First-principles data

According to r²SCAN, Li₂BaTb₂Sc₂Te₆ (#166) has a D_calc of 5.98 g/cm^3, a formation energy ΔEcp relative to the most competing phases of 64 meV atom⁻¹ and a total density of states (TDOS) at EF of 0.36 per eV per atom.
According to r²SCAN, Th5AlSi2 (I4/mcm) has a D_calc of 9.55 g/cm^3, a formation energy ΔEcp relative to the most competing phases of 66 meV atom⁻¹, an E_coh of 5.79 eV/atom and a total density of states (TDOS) at EF of 1.06 per eV per atom.
At the r2SCAN+U+rVV10 level, TiV₂O₇ (#148) shows a D_calc of 2.94 g/cm^3.
At the r²SCAN level, SrHgO₂ (#166) shows a D_calc of 6.58 g/cm^3, a formation energy ΔEcp relative to the most competing phases of -161 meV atom⁻¹ and an E_coh of 3.84 eV/atom.